compound & space group & system & theory & remark & result \\
\hline
orthorhombic yttrium orthoferrite & - & neutral yttrium vacancy defect, Y-rich & r2SCAN+U & - & formation energy 12.5 eV \\
Ba1.5Sr1.5GeO & Pnma & random alloy & r2SCAN+rVV10 & - & E$_{mix}$ 16.8 meV per atom; mixing enthalpy interaction parameter 0.112 eV per shared site; crystallographic density D$_x$ 5.06 g/cm^3; (V − V$_{Vegard}$)/V$_{Vegard}$ 0.3 % \\
ordered Mg$_{0.2}$Cd$_{0.8}$S & No. 82 & cadmium-site lithium & hybrid DFT (HSE06) & - & transition level (+1/-1) above E$_v$ 0.61 eV; transition level (+1/-1) below E$_c$ 1.97 eV \\
D019 Mn3Ga & P63/mmc & (0001) surface, ending in Mn3Ga over Mn3Ga & DFT (r2SCAN) & - & E$_{surf}$ 1.4 J m⁻² \\
Si$_2$BAs & No. 122 & (001) slab, terminated by 2 Si, with BAs beneath and, on the other side, BAs-terminated, with 2 Si beneath & DFT (r2SCAN) & - & average surface energy of the two slab faces 1.64 J m⁻²; mean tensile surface stress averaged over in-plane directions 1.5 N/m \\
beryllium diphosphide & No. 15 & (110) slab, terminated by 2 P, with BeP beneath, from the bulk band edges & hybrid DFT (HSE06) & - & E$_{vac}$ − E$_{VBM}$ 6.0 eV \\
zinc telluride & - & tellurium-site chlorine next to a tellurium vacancy defect & DFT (r2SCAN) & Cl_Te–v_Te(0) can rearrange into a lower defect; the host may rearrange around Cl_Te–v_Te(0); the host may rearrange around Cl_Te–v_Te(-1) & metastable acceptor level (0/-1) above E$_v$ 0.75 eV \\
C9H7NO4Zn & C2/c & Cl on O's site, site 8f at 0.06 0.1 0.57 & r2SCAN+rVV10 with HSE06 band edges & further charges may be stable & no. of unpaired electrons for defect charge +1 0.00; no. of unpaired electrons for defect charge 0 1 \\
ordered In$_{0.25}$Ga$_{0.75}$N & No. 8 & gallium-site vanadium, site 2a at 0.5 0 0.5, in equilibrium with the phases into which the crystal would decompose & r2SCAN with HSE06 band edges & - & formation energy with the Fermi level at midgap 0.25 eV \\
BiVO4 & Pbcn & interstitial H & r2SCAN with HSE06 band edges & - & no. of unpaired electrons for defect charge +1 0.00; no. of unpaired electrons for defect charge 0 1 \\
cubic yttria & - & aluminum in an interstitial position & r2SCAN with HSE06 band edges & further charges may be stable & no. of unpaired electrons for defect charge +3 0.00; no. of unpaired electrons for defect charge +2 1 \\
Bi$_2$Sr$_2$Se$_5$ & No. 164 & (0001) slab, Se-terminated, with Bi beneath, from the bulk band edges & hybrid DFT (HSE06) & - & E$_{vac}$ − E$_{VBM}$ 6.1 eV \\